Relaxed structures from a DFT study of these cases:
- Fe on Ga's site with added H near the interface of Al2O3 on GaN(0001)
- Fe on Ga's site near the interface of Al2O3 on GaN(0001)

They can include metastable forms and reference structures, such as a clean host or a free molecule. Learned potentials proposed many of the starting structures, and made any amorphous part.

A periodic cell (Al52FeGa74H5N75O79, charge +2, net moment 4 μB), relaxed in HSE06:
286
Lattice="11.4785 0 0 -0.4415 11.47 0 -0.3313 -0.3754 23.6772" pbc="T T T"
N 7.857 5.504 0.045
N 0.792 10.087 0.03
N 8.735 2.461 0.105
N 2.525 4.009 0.09
N 10.945 4.797 0.106
N 6.545 0.171 0.226
N 0.341 1.696 0.215
N 4.75 6.276 0.16
N 1.685 7.077 0.244
N 6.961 8.56 0.155
N 3.908 9.365 0.179
N 10.042 7.839 0.294
N 9.152 10.892 0.275
Ga 5.177 1.489 0.637
Ga 2.165 2.202 0.694
Ga 10.462 3.028 0.738
Ga 7.356 3.745 0.659
Ga 4.327 4.481 0.717
Ga 2.543 10.615 0.709
Ga 8.302 0.736 0.838
Ga 1.21 5.264 0.761
Ga 9.571 6.012 0.79
Ga 6.555 6.758 0.761
Ga 3.483 7.578 0.806
Ga 0.337 8.36 0.823
Ga 5.668 9.831 0.817
Ga 10.961 11.328 0.767
Ga 8.681 9.089 0.875
N 5.217 1.451 2.639
N 2.118 2.214 2.748
N 10.483 2.996 2.698
N 7.396 3.738 2.673
N 4.334 4.511 2.687
N 1.209 5.298 2.715
N 6.534 6.797 2.731
N 2.539 10.602 2.685
N 10.946 11.363 2.72
N 8.296 0.699 2.775
N 9.611 6.023 2.751
N 3.435 7.565 2.757
N 0.348 8.341 2.767
N 8.72 9.094 2.806
N 5.645 9.861 2.765
Ga 3.497 0.886 3.24
Ga 0.28 1.689 3.262
Ga 5.647 3.225 3.316
Ga 2.57 4.075 3.256
Ga 4.774 6.29 3.349
Ga 6.523 0.186 3.358
Ga 8.716 2.495 3.36
Ga 10.936 4.763 3.373
Ga 7.84 5.507 3.351
Ga 1.667 7.067 3.385
Ga 10.053 7.808 3.379
Ga 6.955 8.573 3.397
Ga 3.873 9.352 3.364
Ga 0.795 10.116 3.379
Ga 9.171 10.88 3.384
N 3.463 0.91 5.247
N 6.522 0.187 5.317
N 0.331 1.694 5.27
Ga 2.134 2.226 5.269
N 8.749 2.472 5.327
N 5.641 3.227 5.288
N 2.554 4.045 5.258
N 10.947 4.747 5.338
N 7.849 5.519 5.311
N 4.757 6.299 5.311
N 10.062 7.809 5.343
N 6.962 8.593 5.347
N 3.857 9.366 5.333
N 0.785 10.116 5.338
N 9.19 10.883 5.343
N 1.656 7.054 5.351
Ga 5.203 1.457 5.946
Ga 7.411 3.742 5.945
Ga 4.331 4.509 5.921
Ga 6.532 6.798 5.946
Ga 11.391 -0.082 5.957
Ga 8.293 0.684 5.954
Ga 10.509 2.972 5.979
Ga 1.213 5.274 5.987
Ga 9.608 6.023 5.962
Ga 3.43 7.57 5.952
Ga 0.333 8.333 5.976
Ga 8.739 9.089 5.964
Ga 5.633 9.874 5.954
Ga 2.535 10.632 5.964
H 1.905 2.099 7.215
N -0.046 -0.112 7.93
N 8.308 0.66 7.913
N 5.172 1.447 7.895
N 10.531 2.927 7.948
N 7.413 3.732 7.897
N 4.304 4.508 7.866
N 9.611 6.005 7.917
N 6.538 6.808 7.893
N 3.415 7.576 7.905
N 8.756 9.075 7.919
N 5.617 9.884 7.906
N 2.504 10.654 7.947
N 1.213 5.268 7.96
N 0.326 8.345 7.966
N 2.075 2.196 8.204
Ga 8.731 2.449 8.546
Ga 5.636 3.237 8.511
Ga 4.771 6.299 8.495
Ga 6.965 8.606 8.518
Ga 6.519 0.196 8.56
Ga 2.583 4.038 8.599
Ga 10.904 4.739 8.6
Ga 7.839 5.521 8.563
Ga 1.678 7.061 8.602
Ga 10.039 7.768 8.603
Ga 3.864 9.348 8.56
Fe 0.78 10.095 8.638
Ga 9.178 10.844 8.577
Ga 3.474 0.915 8.663
Ga 0.282 1.649 8.751
N 5.633 3.251 10.43
N 4.786 6.313 10.414
N 6.993 8.664 10.444
N 6.498 0.243 10.502
N 8.747 2.448 10.478
N 2.608 3.978 10.539
N 7.817 5.527 10.521
N 10.072 7.738 10.546
N 3.86 9.367 10.486
N 9.235 10.866 10.514
N 3.415 0.915 10.587
N 10.88 4.732 10.565
N 1.702 7.018 10.568
N 0.843 9.974 10.556
N 0.336 1.617 10.696
Ga 1.222 5.208 11.041
Ga 7.393 3.715 11.06
Ga 4.391 4.554 11.1
Ga 6.516 6.865 11.081
Ga 3.499 7.576 11.103
Ga 8.773 9.093 11.107
Ga 5.644 9.918 11.077
Ga 8.29 0.667 11.174
Ga 5.174 1.522 11.195
Ga 10.459 2.933 11.196
Ga 2.138 2.212 11.253
Ga 9.529 6.008 11.297
Ga 0.334 8.195 11.287
Ga 2.573 10.602 11.252
Ga -0.53 11.267 11.334
H 8.363 0.589 12.708
O 6.6 7.398 12.832
O 4.808 1.942 12.946
O 7.319 3.362 12.873
O 4.782 4.779 12.931
O 1.092 5.029 12.859
O 3.896 7.506 12.893
O 9.093 8.953 12.924
O 5.331 9.998 12.881
O 1.839 2.464 13.07
O 10.386 3.011 13.105
O 9.041 6.13 13.145
O -0.21 10.675 13.072
O 2.565 10.82 13.112
O 0.237 7.835 13.173
Al 8.152 7.671 13.68
Al 5.605 3.304 13.765
Al 0.5 3.597 13.825
Al 5.311 8.385 13.822
Al 8.706 2.909 13.917
Al 4.047 6.074 13.93
Al 0.847 6.371 13.975
Al 4.173 10.89 13.964
Al 10.577 9.18 14.101
Al 1.145 11.129 14.34
Al 2.835 2.398 14.562
O 8.654 1.325 14.746
O -0.282 5.22 14.844
O 2.449 6.191 14.767
Al 9.344 5.739 14.936
O 6.98 8.626 14.853
O 5.535 0.479 15.017
O 4.127 3.582 15.008
O 4.27 9.421 14.987
O 5.102 6.871 15.061
O 9.655 7.629 15.106
O 3.044 0.732 15.223
O 0.415 0.774 15.174
O 6.674 2.98 15.224
O 8.976 4.026 15.201
O 0.703 9.607 15.236
O 9.449 10.252 15.207
Al 10.142 0.508 15.382
O 1.355 3.137 15.378
Al 7.029 1.171 15.597
O 7.537 5.953 15.666
Al 7.972 9.646 15.942
Al 6.513 7.331 16.136
Al 7.464 4.231 16.303
Al 4.51 0.84 16.512
Al 2.438 6.497 16.514
O 7.268 11.101 16.557
Al 0.623 1.982 16.652
Al 4.344 3.958 16.739
Al -0.148 5.085 16.65
Al 4.081 9.162 16.677
O 10.331 1.471 16.836
O 2.602 8.219 16.848
O 0.749 6.54 16.857
Al 0.972 9.062 16.894
O 9.738 5.83 16.968
Al 9.616 7.612 17.041
O 7.972 8.283 17.083
O 6.154 1.439 17.206
O 3.813 2.362 17.284
O 5.919 4.523 17.372
O 3.222 5.209 17.422
O 5.333 8.054 17.36
O 10.759 8.906 17.442
O 0.011 3.578 17.525
O 3.982 10.757 17.47
O 8.506 3.83 17.784
Al 9.552 2.465 18.036
Al 7.15 0.366 18.079
O 1.512 1.402 18.131
O 1.547 9.846 18.471
Al 9.058 5.362 18.71
O 8.498 1.185 18.756
Al 3.28 2.318 18.966
O 9.695 7.215 19.005
Al 5.069 7.684 19.075
Al 10.276 9.322 19.12
Al 1.533 -0.026 19.205
Al 5.884 4.643 19.2
O 5.909 10.797 19.253
O -0.631 11.033 19.312
Al 0.307 3.472 19.394
O 2.131 3.678 19.374
Al 2.922 5.322 19.381
O 4.64 6.018 19.431
O 3.744 8.82 19.437
O 8.686 10.127 19.381
Al 4.093 10.658 19.365
O 10.557 2.205 19.504
O 10.698 4.959 19.481
O 1.661 6.646 19.451
O 3.388 0.604 19.608
Al 9.861 0.51 19.686
O 4.794 3.281 19.67
O 7.526 5.211 19.71
Al 1.939 8.448 19.65
Al -0.204 6.674 19.826
O 6.496 8.101 19.945
Al 7.112 9.692 19.872
O 0.107 8.509 20.086
O 1.578 -0.283 21.141
O 6.722 2.092 21.343
O 0.53 3.62 21.323
O 3.037 5.142 21.311
O 3.974 10.63 21.332
O 9.318 0.638 21.417
Al 5.234 2.947 21.537
O 5.801 4.774 21.534
O 2.034 8.648 21.471
O 3.402 2.286 21.564
O 8.95 3.861 21.585
Al 7.595 5.134 21.643
O 10.78 6.33 21.566
O 7.234 9.761 21.642
Al 3.16 0.459 21.663
O 8.016 6.922 21.735
O 4.83 7.647 21.745
O 10.025 9.266 21.75
Al 0.471 9.589 21.752
Al 8.336 2.138 21.889
Al 2.232 3.644 21.855
Al 10.596 4.529 21.888
Al 6.629 8.072 21.886
Al 4.477 5.903 21.968
Al 3.663 9.005 21.993
Al 9.621 7.532 22.142
Al 8.759 10.479 22.128
H 6.258 -0.248 22.884
H 0.005 1.306 22.872
H 1.354 6.745 22.904
N 5.265 2.871 23.645
N 3.091 0.518 23.668

A periodic cell (Al52FeGa74H5N75O79, charge +2, net moment 4 μB), relaxed in HSE06:
286
Lattice="11.4785 0 0 -0.4415 11.47 0 -0.3313 -0.3754 23.6772" pbc="T T T"
N 7.86 5.506 0.045
N 8.735 2.47 0.102
N 2.527 4.016 0.064
N 10.954 4.798 0.115
N 6.958 8.556 0.149
N 0.794 10.097 0.059
N 6.531 0.176 0.221
N 0.335 1.691 0.215
N 4.748 6.272 0.171
N 1.688 7.064 0.249
N 3.908 9.366 0.18
N 10.045 7.834 0.285
N 9.157 10.897 0.301
Ga 5.16 1.494 0.657
Ga 2.172 2.209 0.667
Ga 10.464 3.03 0.74
Ga 7.349 3.75 0.661
Ga 4.311 4.476 0.738
Ga 2.561 10.636 0.714
Ga 8.284 0.749 0.817
Ga 1.226 5.246 0.786
Ga 9.574 6.009 0.791
Ga 6.553 6.753 0.763
Ga 3.483 7.578 0.809
Ga 0.342 8.347 0.807
Ga 5.669 9.832 0.812
Ga 10.966 11.341 0.803
Ga 8.679 9.073 0.857
N 2.133 2.224 2.648
N 8.263 0.719 2.75
N 5.183 1.455 2.66
N 10.487 3.005 2.698
N 7.397 3.742 2.674
N 4.311 4.5 2.711
N 1.23 5.269 2.742
N 6.53 6.791 2.731
N 2.567 10.635 2.691
N 9.614 6.03 2.755
N 3.438 7.57 2.757
N 0.357 8.317 2.753
N 8.716 9.073 2.788
N 5.657 9.863 2.759
N 10.949 11.387 2.813
Ga 3.438 0.954 3.322
Ga 0.372 1.788 3.265
Ga 5.643 3.228 3.321
Ga 4.767 6.278 3.349
Ga 0.851 10.073 3.31
Ga 9.09 10.871 3.297
Ga 6.493 0.198 3.354
Ga 8.722 2.502 3.354
Ga 2.561 3.996 3.351
Ga 10.941 4.772 3.38
Ga 7.842 5.508 3.353
Ga 1.682 7.041 3.387
Ga 10.063 7.808 3.381
Ga 6.949 8.563 3.394
Ga 3.886 9.357 3.356
Ga 11.355 -0.06 5.316
N 6.518 0.189 5.311
N 3.42 0.948 5.295
N 0.357 1.748 5.262
N 8.748 2.476 5.319
N 5.649 3.23 5.292
N 2.542 3.993 5.319
N 10.948 4.759 5.343
N 7.861 5.526 5.314
N 4.765 6.295 5.31
N 6.974 8.591 5.345
N 3.869 9.361 5.319
N 0.8 10.109 5.305
N 9.131 10.875 5.285
N 1.664 7.059 5.355
N 10.083 7.826 5.355
Ga 5.19 1.458 5.937
Ga 7.411 3.748 5.945
Ga 4.322 4.505 5.921
Ga 6.536 6.796 5.946
Ga 3.445 7.566 5.948
Ga 5.643 9.875 5.946
Ga 2.564 10.644 5.932
Ga 8.278 0.703 5.953
Ga 2.113 2.216 5.968
Ga 10.502 2.981 5.981
Ga 1.228 5.266 5.988
Ga 9.618 6.032 5.967
Ga 0.36 8.341 5.978
Ga 8.745 9.088 5.971
H -0.137 11.34 7.267
N 8.313 0.668 7.907
N 5.168 1.438 7.888
N 2.093 2.204 7.933
N 10.531 2.958 7.944
N 7.426 3.74 7.898
N 4.323 4.509 7.867
N 9.63 6.043 7.922
N 6.558 6.817 7.893
N 3.442 7.562 7.901
N 8.787 9.104 7.922
N 5.637 9.882 7.896
N 2.499 10.599 7.9
N 1.224 5.263 7.964
N 0.403 8.353 8.005
N 0.004 -0.092 8.234
Ga 8.745 2.457 8.549
Ga 5.643 3.234 8.501
Ga 4.793 6.29 8.493
Ga 6.985 8.614 8.518
Ga 3.891 9.336 8.534
Ga 6.517 0.201 8.551
Ga 3.418 0.95 8.588
Ga 2.59 3.985 8.551
Ga 10.91 4.76 8.597
Ga 7.854 5.53 8.563
Ga 1.724 7.021 8.611
Ga 10.056 7.798 8.626
Ga 9.168 10.873 8.615
Ga 0.372 1.76 8.72
Fe 0.901 10.023 8.744
N 5.634 3.248 10.421
N 4.792 6.314 10.413
N 6.995 8.668 10.444
N 6.489 0.244 10.489
N 3.39 0.912 10.532
N 8.747 2.452 10.48
N 2.609 3.964 10.508
N 7.817 5.53 10.52
N 3.855 9.366 10.467
N 9.21 10.884 10.545
N 10.879 4.744 10.564
N 1.707 7.011 10.578
N 10.065 7.747 10.558
N 0.772 9.954 10.596
N 0.35 1.65 10.68
Ga 1.231 5.193 11.032
Ga 7.392 3.715 11.054
Ga 4.389 4.551 11.082
Ga 6.519 6.869 11.082
Ga 3.505 7.575 11.099
Ga 8.768 9.106 11.125
Ga 5.642 9.922 11.071
Ga 8.268 0.681 11.188
Ga 5.159 1.517 11.16
Ga 2.14 2.214 11.245
Ga 10.463 2.941 11.188
Ga 2.591 10.607 11.23
Ga -0.102 -0.18 11.332
Ga 9.526 6.007 11.3
Ga 0.324 8.159 11.317
H 8.3 0.619 12.723
O 6.598 7.41 12.833
O 4.805 1.914 12.925
O 7.315 3.36 12.867
O 4.774 4.767 12.922
O 1.097 5.018 12.853
O 3.9 7.515 12.887
O 9.092 8.955 12.936
O 5.312 10.015 12.872
O 1.845 2.453 13.064
O 10.388 3.007 13.102
O 9.039 6.134 13.145
O -0.225 10.692 13.082
O 2.548 10.819 13.081
O 0.235 7.823 13.188
Al 8.148 7.673 13.688
Al 5.602 3.284 13.751
Al 0.506 3.586 13.82
Al 5.304 8.407 13.819
Al 8.705 2.909 13.913
Al 4.059 6.078 13.916
Al 0.856 6.356 13.977
Al 4.155 10.925 13.96
Al 10.572 9.187 14.11
Al 1.134 11.123 14.33
Al 2.839 2.382 14.552
O 8.666 1.328 14.752
O -0.276 5.213 14.844
O 2.462 6.182 14.756
Al 9.348 5.741 14.935
O 6.975 8.638 14.854
O 5.551 0.486 15.018
O 4.136 3.555 15
O 4.26 9.443 14.977
O 5.099 6.882 15.057
O 9.649 7.631 15.108
O 3.07 0.705 15.19
O 0.429 0.769 15.196
O 6.681 2.977 15.213
O 8.973 4.032 15.192
O 0.7 9.599 15.23
O 9.451 10.256 15.219
Al 10.152 0.511 15.39
O 1.367 3.126 15.37
Al 7.042 1.176 15.6
O 7.537 5.96 15.664
Al 7.97 9.652 15.946
Al 6.51 7.338 16.133
Al 7.463 4.234 16.292
Al 4.527 0.841 16.512
Al 2.452 6.502 16.5
O 7.272 11.107 16.564
Al 0.629 1.991 16.659
Al 4.341 3.949 16.729
Al -0.138 5.099 16.651
Al 4.085 9.172 16.667
O 10.334 1.486 16.839
O 0.756 6.565 16.828
O 2.614 8.222 16.839
Al 0.972 9.04 16.886
O 9.744 5.834 16.963
Al 9.609 7.615 17.04
O 7.968 8.287 17.084
O 6.163 1.449 17.209
O 3.811 2.353 17.279
O 5.917 4.519 17.359
O 3.219 5.204 17.41
O 5.334 8.065 17.356
O 10.757 8.905 17.439
O 0.038 3.593 17.521
O 3.992 10.761 17.472
O 8.506 3.835 17.777
Al 9.543 2.466 18.04
Al 7.15 0.37 18.085
O 1.518 1.408 18.137
O 1.544 9.839 18.465
Al 9.059 5.364 18.706
O 8.498 1.187 18.766
Al 3.282 2.318 18.967
O 9.69 7.215 19.003
Al 5.07 7.689 19.07
Al 10.283 9.331 19.113
Al 1.539 -0.028 19.2
Al 5.885 4.644 19.186
O 5.914 10.802 19.26
O -0.626 11.041 19.306
Al 0.31 3.48 19.39
O 2.138 3.682 19.377
Al 2.927 5.328 19.374
O 4.645 6.02 19.411
O 1.659 6.65 19.44
O 3.742 8.819 19.44
O 8.693 10.13 19.386
Al 4.098 10.656 19.368
O 10.558 2.213 19.5
O 10.7 4.966 19.466
O 3.391 0.6 19.607
Al 9.867 0.514 19.691
O 4.8 3.282 19.663
O 7.525 5.21 19.705
Al 1.934 8.451 19.652
Al -0.207 6.676 19.822
O 6.492 8.112 19.95
Al 7.119 9.699 19.88
O 0.101 8.511 20.087
O 1.58 -0.284 21.14
O 6.725 2.099 21.346
O 0.53 3.628 21.315
O 3.041 5.155 21.301
O 3.979 10.626 21.328
O 9.326 0.641 21.425
Al 5.234 2.951 21.538
O 5.799 4.777 21.539
O 2.028 8.649 21.477
O 3.407 2.291 21.55
O 8.956 3.868 21.584
Al 7.594 5.136 21.64
O 10.782 6.33 21.562
Al 3.166 0.461 21.657
O 8.017 6.924 21.729
O 4.828 7.644 21.747
O 7.25 9.761 21.652
Al 2.236 3.653 21.839
O 10.036 9.273 21.768
Al 0.473 9.597 21.764
Al 8.34 2.146 21.888
Al 10.603 4.531 21.899
Al 6.628 8.072 21.883
Al 4.476 5.901 21.981
Al 3.661 9.003 21.993
Al 9.624 7.532 22.133
Al 8.771 10.485 22.145
H 6.223 -0.234 22.879
H -0.027 1.275 22.873
H 1.361 6.712 22.907
N 3.095 0.52 23.642
N 5.259 2.873 23.656

A periodic cell (Al52FeGa74H5N75O79, charge +1, net moment 5 μB), relaxed in HSE06:
286
Lattice="11.4785 0 0 -0.4415 11.47 0 -0.3313 -0.3754 23.6772" pbc="T T T"
N 7.86 5.502 0.044
N 0.793 10.092 0.042
N 8.74 2.461 0.119
N 2.524 4.008 0.076
N 10.954 4.789 0.13
N 6.538 0.176 0.238
N 0.335 1.691 0.199
N 4.745 6.271 0.173
N 6.961 8.559 0.155
N 3.901 9.368 0.189
N 1.681 7.067 0.26
N 10.044 7.837 0.295
N 9.155 10.893 0.285
Ga 5.158 1.487 0.671
Ga 2.157 2.199 0.7
Ga 7.353 3.742 0.671
Ga 4.309 4.473 0.747
Ga 2.543 10.632 0.742
Ga 10.475 3.012 0.772
Ga 1.225 5.247 0.8
Ga 9.575 6.008 0.802
Ga 6.554 6.755 0.769
Ga 3.478 7.578 0.82
Ga 0.34 8.361 0.835
Ga 5.665 9.832 0.826
Ga 10.965 11.341 0.8
Ga 8.299 0.734 0.851
Ga 8.683 9.088 0.884
N 5.182 1.446 2.666
N 2.111 2.206 2.676
N 10.502 2.976 2.726
N 7.394 3.733 2.675
N 4.305 4.494 2.713
N 1.227 5.268 2.746
N 6.529 6.791 2.732
N 2.538 10.626 2.712
N 10.953 11.378 2.746
N 8.288 0.695 2.781
N 9.612 6.021 2.755
N 3.434 7.568 2.761
N 0.353 8.336 2.774
N 8.723 9.095 2.811
N 5.645 9.858 2.765
Ga 3.43 0.939 3.339
Ga 5.638 3.22 3.325
Ga 6.506 0.189 3.361
Ga 0.353 1.701 3.356
Ga 8.725 2.489 3.364
Ga 2.548 3.981 3.355
Ga 10.941 4.754 3.381
Ga 7.839 5.503 3.353
Ga 4.762 6.276 3.351
Ga 1.671 7.048 3.393
Ga 10.058 7.807 3.388
Ga 6.954 8.571 3.399
Ga 3.867 9.362 3.37
Ga 0.795 10.116 3.401
Ga 9.178 10.888 3.395
N 6.516 0.183 5.315
N 3.421 0.935 5.308
N 0.345 1.693 5.322
N 8.738 2.473 5.324
N 5.641 3.226 5.291
N 2.538 3.985 5.318
N 10.942 4.751 5.339
N 7.847 5.519 5.309
N 4.758 6.291 5.309
N 1.661 7.046 5.35
N 10.065 7.81 5.347
N 6.965 8.589 5.346
N 3.863 9.359 5.33
N 0.783 10.108 5.354
N 9.185 10.884 5.351
Ga 8.285 0.686 5.949
Ga 5.185 1.45 5.937
Ga 7.403 3.74 5.94
Ga 4.314 4.501 5.916
Ga 6.529 6.795 5.941
Ga 3.434 7.565 5.943
Ga 5.635 9.871 5.948
Ga 11.389 -0.082 5.986
Ga 2.103 2.204 5.964
Ga 10.505 2.966 5.967
Ga 1.223 5.259 5.978
Ga 9.608 6.023 5.954
Ga 0.345 8.324 5.987
Ga 8.742 9.092 5.963
Ga 2.543 10.63 5.972
N 8.287 0.674 7.908
N 5.172 1.451 7.889
N 2.094 2.201 7.932
N 10.514 2.958 7.935
N 7.411 3.741 7.893
N 4.311 4.511 7.864
N 9.605 6.021 7.909
N 6.541 6.813 7.89
N 3.429 7.57 7.898
N 8.763 9.091 7.919
N 5.633 9.882 7.9
N 2.523 10.624 7.945
N -0.076 -0.093 7.967
N 1.216 5.256 7.955
N 0.351 8.322 7.969
Ga 6.506 0.203 8.541
Ga 8.732 2.458 8.526
Ga 5.634 3.237 8.49
Ga 2.575 3.978 8.533
Ga 7.84 5.526 8.546
Ga 4.772 6.295 8.481
Ga 6.976 8.612 8.503
Ga 3.874 9.352 8.525
Ga 3.425 0.943 8.57
Ga 0.346 1.69 8.609
Ga 10.903 4.754 8.568
Ga 1.689 7.042 8.563
Ga 10.051 7.783 8.57
Fe 0.783 10.092 8.65
Ga 9.175 10.88 8.556
N 5.63 3.258 10.417
N 4.787 6.315 10.406
N 7.002 8.663 10.437
N 6.478 0.249 10.493
N 3.403 0.933 10.529
N 8.735 2.461 10.465
N 2.608 3.961 10.498
N 10.875 4.757 10.547
N 7.808 5.529 10.511
N 1.717 6.994 10.549
N 10.055 7.737 10.527
N 3.881 9.36 10.468
N 9.188 10.887 10.511
N 0.338 1.669 10.618
N 0.828 9.982 10.785
Ga 7.383 3.721 11.043
Ga 1.233 5.183 11.004
Ga 10.453 2.963 11.14
Ga 4.381 4.555 11.068
Ga 6.514 6.869 11.064
Ga 3.503 7.576 11.084
Ga 8.776 9.102 11.092
Ga 5.66 9.916 11.057
Ga 8.25 0.692 11.16
Ga 5.157 1.536 11.159
Ga 2.132 2.214 11.212
Ga 2.672 10.637 11.217
Ga 11.277 -0.058 11.3
Ga 9.514 6.005 11.275
Ga 0.312 8.075 11.255
H 0.676 10.088 11.838
H 8.345 0.628 12.697
O 1.093 5.017 12.834
O 6.6 7.4 12.822
O 4.796 1.936 12.927
O 7.309 3.364 12.861
O 4.765 4.773 12.915
O 3.896 7.514 12.88
O 9.101 8.961 12.915
O 5.339 10 12.867
O 1.832 2.444 13.042
O -0.204 10.709 13.047
O 10.384 3.002 13.071
O 9.041 6.139 13.134
O 2.58 10.836 13.095
O 0.236 7.826 13.162
Al 5.597 3.301 13.745
Al 8.153 7.677 13.663
Al 0.498 3.582 13.794
Al 5.312 8.386 13.805
Al 8.707 2.909 13.888
Al 4.046 6.077 13.91
Al 4.187 10.892 13.948
Al 0.848 6.355 13.956
Al 10.57 9.182 14.1
Al 1.151 11.158 14.342
Al 2.834 2.4 14.532
O 8.646 1.332 14.74
O 2.448 6.189 14.748
O -0.286 5.218 14.828
O 6.981 8.629 14.841
Al 9.342 5.741 14.924
O 5.524 0.489 15.013
O 4.123 3.574 15
O 5.1 6.871 15.047
O 4.278 9.426 14.976
O 9.656 7.638 15.097
O 3.027 0.741 15.221
O 0.401 0.783 15.166
O 6.66 2.982 15.215
O 8.967 4.027 15.175
O 0.698 9.62 15.218
O 9.445 10.261 15.197
O 1.354 3.136 15.348
Al 10.13 0.517 15.381
Al 7.021 1.181 15.59
O 7.534 5.955 15.656
Al 7.97 9.647 15.932
Al 6.51 7.333 16.123
Al 7.459 4.232 16.286
Al 4.501 0.847 16.511
Al 2.438 6.502 16.495
O 7.266 11.102 16.545
Al 0.623 1.989 16.641
Al -0.147 5.09 16.638
Al 4.339 3.958 16.73
Al 4.082 9.166 16.666
O 10.322 1.482 16.829
O 0.747 6.551 16.834
O 2.599 8.227 16.82
O 9.736 5.832 16.946
Al 0.969 9.064 16.88
Al 9.614 7.613 17.035
O 7.969 8.283 17.07
O 6.154 1.439 17.202
O 3.814 2.366 17.293
O 5.332 8.056 17.348
O 5.918 4.521 17.364
O 3.22 5.215 17.404
O 10.755 8.913 17.43
O 0.028 3.583 17.506
O 3.982 10.759 17.46
O 8.506 3.833 17.767
Al 9.543 2.465 18.034
Al 7.149 0.361 18.072
O 1.498 1.391 18.11
O 1.54 9.844 18.46
Al 9.059 5.363 18.699
O 8.495 1.183 18.752
Al 3.313 2.329 18.991
O 9.69 7.215 18.986
Al 5.067 7.685 19.067
Al 10.277 9.327 19.114
Al 1.533 -0.022 19.195
Al 5.89 4.646 19.197
O 5.907 10.796 19.247
O -0.633 11.036 19.31
Al 0.311 3.48 19.382
O 2.139 3.68 19.36
O 10.707 4.969 19.438
Al 2.924 5.328 19.377
O 4.643 6.017 19.41
O 1.661 6.648 19.44
O 3.737 8.818 19.416
O 8.683 10.126 19.366
Al 4.09 10.655 19.364
O 10.556 2.213 19.494
O 3.389 0.603 19.594
Al 1.932 8.451 19.649
Al 9.86 0.514 19.687
O 4.813 3.279 19.675
O 7.533 5.207 19.706
Al -0.209 6.672 19.819
O 6.489 8.107 19.944
Al 7.113 9.694 19.876
O 0.101 8.504 20.077
O 1.58 -0.284 21.132
O 0.532 3.637 21.308
O 3.043 5.145 21.301
O 3.97 10.623 21.322
O 9.318 0.638 21.416
O 6.733 2.104 21.354
O 3.402 2.288 21.543
O 5.801 4.783 21.535
O 2.03 8.65 21.468
Al 5.24 2.951 21.562
O 8.961 3.864 21.589
O 10.77 6.32 21.555
O 7.242 9.762 21.642
Al 3.158 0.457 21.675
Al 7.599 5.135 21.654
O 8.015 6.925 21.73
O 4.823 7.647 21.745
O 10.028 9.267 21.749
Al 0.473 9.597 21.769
Al 8.344 2.142 21.909
Al 2.233 3.649 21.859
Al 10.604 4.524 21.924
Al 6.626 8.074 21.893
Al 4.474 5.902 21.989
Al 3.655 9.006 22.01
Al 9.622 7.531 22.147
Al 8.765 10.482 22.143
H 6.244 -0.231 22.897
H -0.02 1.294 22.858
H 1.347 6.72 22.919
N 3.09 0.516 23.653
N 5.257 2.87 23.655
